compound  space group  functional  result
TaNb$_3$As$_2$P$_2$  #8  r2SCAN meta-GGA  average nearest-neighbor distance around Nb (CN = 6) 2.584 Å; average nearest-neighbor distance around Ta (CN = 6) 2.580 Å
LuNbSe$_4$  #15  r2SCAN meta-GGA  average nearest-neighbor distance around Nb (CN = 6) 2.598 Å
TaTiHf2Nb2Si4  P2/m  r2SCAN meta-GGA  average nearest-neighbor distance around Nb (CN = 6) 2.666 Å; average nearest-neighbor distance around Hf (CN = 6) 2.703 Å
BiNbO$_4$  #13  r2SCAN meta-GGA  average nearest-neighbor distance around Nb (CN = 6) 2.020 Å
BaNb$_2$O$_6$  #12  r2SCAN meta-GGA  average nearest-neighbor distance around Nb (CN = 6) 2.028 Å